PET-MAD (a learned potential) run on Zn diffusion step along O-Si⁴⁺-O in a-SiO2 (model A, site 80, θ(Si-O-Si) = 138°, 171°) finished: formation energy with the atom's chemical potential taken in crystalline Si = 1.85 eV, energy after the jump minus energy before = 0.538 eV
PET-MAD (a learned potential) run on -5.0%-strained Si(111)/SiO2 interface model A with Ge migrating across site 3 on the Si³⁺–O–Si⁴⁺ path (θ(Si–O–Si) = 124°) finished: formation energy with the atom's chemical potential taken in crystalline Si = 4.73 eV, energy after the jump minus energy before = 0.640 eV
PET-MAD (a learned potential) run on As hopping along O-Si⁴⁺-O at a thick Si(001)/SiO2 interface, model F (around 22: Si-O-Si 151° and 124°) at +4.0% strain finished: formation energy with the atom's chemical potential taken in crystalline Si = 3.64 eV, energy after the jump minus energy before = 0.637 eV
PET-MAD (a learned potential) run on Ge migration along O-Si⁴⁺-NH (NH substituting for O) at the Si(001)/SiO2 interface (model A, site 19, Si-O-Si angles 144° and 155°) finished: formation energy with the atom's chemical potential taken in crystalline Si = 3.04 eV, energy after the jump minus energy before = 0.700 eV
HSE06 (VASP, on relaxed structures, arrangements: 3) run on B diffusion along the Si²⁺-O-Ge path with Ge on the Si⁴⁺ site (across 28, Si-O-Si bond angle 158°) in Si(001)/SiO2 interface model B at a strain of -5.0% finished: formation energy with the atom's chemical potential taken in crystalline Si = 2.21 eV, energy after the jump minus energy before = -0.698 eV
PET-MAD (a learned potential) run on Pb hop via O-Si⁴⁺-O (Si(110)/SiO2 interface, model A, around site 12, ∠Si-O-Si 131°/129°, strain +3.8%) finished: formation energy with the atom's chemical potential taken in crystalline Si = 2.34 eV, energy after the jump minus energy before = 0.612 eV
PET-MAD (a learned potential) run on a-SiO2 model D with Pd hopping by the O-Si(IV)-O route around site 18 (Si-O-Si = 116° and 148°) finished: formation energy with the atom's chemical potential taken in crystalline Si = 1.82 eV, migration barrier = 2.50 eV
PET-MAD (a learned potential) run on boron diffusion via Si⁰–Si²⁺–O in Si(001)/SiO2 interface model A (entry 32, d(Si–Si) = 2.36 Å, ∠Si–O–Si = 142°) finished: formation energy with the atom's chemical potential taken in crystalline Si = 1.88 eV, energy after the jump minus energy before = 0.467 eV
r2SCAN (VASP, relaxed) run on S hopping along Si⁴⁺-Se(for O)-Si⁴⁺ in amorphous SiO2, model A (across 31: Si-O-Si 142°) finished: formation energy with the atom's chemical potential taken in crystalline Si = -0.748 eV, energy after the jump minus energy before = 0.0702 eV
HSE06 (VASP, on relaxed structures) run on platinum diffusing along the 126° Si(IV)-O-Si(IV) linkage (no. 16) in model F of amorphous SiO2 finished: formation energy with the atom's chemical potential taken in crystalline Si = 4.22 eV, energy after the jump minus energy before = -1.01 eV
hybrid DFT (HSE06) run on Si hopping along O-Si⁴⁺-O at a Si(001)/SiO2 interface, model A (around 19: Si-O-Si 144° and 155°) at +0.7% strain finished: formation energy with the atom's chemical potential taken in crystalline Si = 2.84 eV, energy after the jump minus energy before = 1.18 eV, migration barrier = 1.96 eV
PET-MAD (a learned potential) run on P hopping along Si²⁺-O-Si³⁺ at a thick Si(001)/SiO2 interface, model D (across 23: Si-O-Si 155°) at +0.5% strain finished: formation energy with the atom's chemical potential taken in crystalline Si = 3.44 eV, energy after the jump minus energy before = -0.217 eV
PET-MAD (a learned potential) run on oxygen diffusion along O–Si⁴⁺–O around site 22 in model B of the Si(001)/SiO2 interface (Si–O–Si bond angles of 150° and 152°) finished: formation energy with the atom's chemical potential taken in crystalline Si = 4.48 eV, migration barrier = 0.412 eV